LDA against the same mixture relaxed again gives ZnCuS₂ (R3m, No. 160) (compare: mixture) a LDA decomposition energy (compound minus competing-phase mixture) of 45 meV/atom. LDA against the same mixture relaxed again gives Zn₃AgMg₆ (P6₃mc, No. 186) (compare: mixture) a LDA decomposition energy (compound minus competing-phase mixture) of 44 meV/atom. LDA against the same mixture relaxed again gives HgWS2 (P-6m2) (compare: mixture) a LDA decomposition energy (compound minus competing-phase mixture) of 27 meV/atom. LDA against the same mixture relaxed again gives Al₂Ta₃ (Cmmm, No. 65) (compare: mixture) a LDA decomposition energy (compound minus competing-phase mixture) of 35 meV/atom. LDA against the same mixture relaxed again predicts that Al₄Si₃O₁₂ (I-42d, No. 122) (compare: mixture) has a LDA decomposition energy (compound minus competing-phase mixture) of 10 meV/atom. LDA against the same mixture relaxed again predicts that Y₃CaO₂N₂ (P4/mmm, No. 123) (compare: mixture) has a LDA decomposition energy (compound minus competing-phase mixture) of 15 meV/atom. LDA against the same mixture relaxed again predicts that Mo₄Nb₃Sr₃S₁₄F₃ (P1, No. 1) (compare: mixture) has a LDA decomposition energy (compound minus competing-phase mixture) of 24 meV/atom. LDA against the same mixture relaxed again predicts that La4InS3 (Pm-3m) (compare: mixture) has a LDA decomposition energy (compound minus competing-phase mixture) of 125 meV/atom.